Simulation summary

Within MACE-MPA-0 (machine-learned potential), the (100) surface of AgTbTe2 in P-42_1m (t_film = 6.9 Å) (remark: not the ground state) is found to have an E_surf of 0.29 J m⁻². The (110) surface of AuIrTi4 in P4/mmm (t_film = 8.6 Å) was studied in r2SCAN+SOC (remark: doubtful: it includes the strain energy of another functional's geometry), where its E_surf equals 2.12 J m⁻². The (10-10) surface of MnFe in P-3m1 (8.5 Å film) was studied in MACE-MPA-0 (machine-learned potential), where its E_surf equals 2.98 J m⁻². The (11-20) surface of ZrSc2O in P6_3/mmc (t_film = 4.7 Å) was studied in HISS (remark: doubtful: it includes the strain energy of another functional's geometry), where its E_surf equals 1.50 J m⁻². The (10-10) surface of MgCN2 in R-3m (t_film = 5.6 Å) was studied in HSE06 hybrid DFT (remark: doubtful: it includes the strain energy of another functional's geometry), where its E_surf equals 1.08 J m⁻². Within r2SCAN+D3(BJ)-ATM, the (100) surface of Sn2PtPd2 in Cmc2_1 (t_film = 8.6 Å) is found to have an E_surf of 1.43 J m⁻². The (001) surface of Mo4Ta3 in I4/mmm (t_film = 11.2 Å) was studied in r2SCAN meta-GGA, where its E_surf equals 4.08 J m⁻². The (100) surface of IrNi5 in C2/m (15.0 Å film) was studied in HSE06 hybrid DFT (remark: doubtful: it includes the strain energy of another functional's geometry), where its E_surf equals 1.25 J m⁻². Within DFT (PBEsol), the (101) surface of ε-Ti2N in P4_2/mnm (t_film = 7.7 Å) is found to have an E_surf of 2.82 J m⁻². The (101) surface of Ir3Si in I4/mcm (t_film = 4.4 Å) was studied in mBEEF (remark: doubtful: it includes the strain energy of another functional's geometry), where its E_surf equals 2.52 J m⁻². The (100) surface of Pt4CuGa in C2/m (11.0 Å film) was studied in SevenNet-0 (machine-learned potential), where its E_surf equals 1.54 J m⁻². The (101) surface of Zn5Zr4Ca in P4/mmm (t_film = 9.9 Å) was studied in HSE06 hybrid DFT (remark: doubtful: it includes the strain energy of another functional's geometry), where its E_surf equals 1.67 J m⁻². Within HSE06 hybrid DFT, the (001) surface of Rh2Ta in Cmcm (t_film = 3.9 Å) (remark: doubtful: it includes the strain energy of another functional's geometry) is found to have an E_surf of 2.66 J m⁻². The (100) surface of KBiO2 in C2/c (6.4 Å film) was studied in HSE06 hybrid DFT, where its E_surf equals 0.41 J m⁻². The (010) surface of IrSb2 in P2_1/c (t_film = 6.6 Å) was studied in DFT (PBEsol), where its E_surf equals 1.21 J m⁻². Within DFT-LDA, the (110) surface of V2Sc in I4/mmm (t_film = 6.7 Å) (remark: doubtful: it includes the strain energy of another functional's geometry) is found to have an E_surf of 2.22 J m⁻².